According to r2SCAN on HSE06 geometries, the complex formed by F replacing O and the F interstitial in monoclinic ZrO₂ [P2₁/c, No. 14] (charge -1, spin 1/2, on the O site with 3 Zr at a mean 2.09 Å, about C1 symmetry, nucleus: Zr with 7 O at 2.05 to 2.21 Å, 4.08 Å from the atom with the most spin) (remark: hardly checked against measurements for such a metal; the orbital term is left out, and may be large; the isotropic part lacks core polarization; in a test radical the isotropic part was over 25% off the all-electron value) has a ⁹¹Zr dipolar hyperfine term T (A∥ = a_iso + 2T) of 0.65 MHz. According to HSE06, Al on Zr's site next to W on Hf's site in HfZrO4 [Pc] (polar orthorhombic phase, Hf and Zr in alternate (001) planes, charge -2, spin 3/2, about C1 symmetry, nucleus: Zr with 7 O at 2.05 to 2.24 Å, 3.42 Å from the atom with the most spin) (remark: hardly checked against measurements for such a metal; the isotropic part lacks core polarization) has a ⁹¹Zr dipolar hyperfine term T (A∥ = a_iso + 2T) of 0.29 MHz.